{"formula": "LuAuGe", "sg": "P63mc", "case": "(11-20) surface, 6.5 Å film", "xc": "LDA", "density of states within about 0.2 eV of the Fermi level [states/eV per atom]": 0.570}